Ba3GaAs3 (Pnma, #62) | r2SCAN+rVV10 | C44 16.3 GPa | C55 20.1 GPa | C66 16.1 GPa